According to rev-vdW-DF2, MoO₂Cl_ads on molybdenum (111) has a shortest bond from adsorbate Mo to surface Mo of 2.49 angstrom, a shortest Cl–Mo bond length between adsorbate and surface of 2.39 angstrom, a shortest O–Mo bond length between adsorbate and surface of 2.02 angstrom, a Mo–Cl bond distance in the adsorbate of 2.59 angstrom and a Mo–O bond distance in the adsorbate of 2.00 angstrom.